Computed values

tetragonal Sr2TeSe2 in I4/mmm, at 1 gigapascals by r2SCAN meta-GGA -> electron band mass 0.31 m_e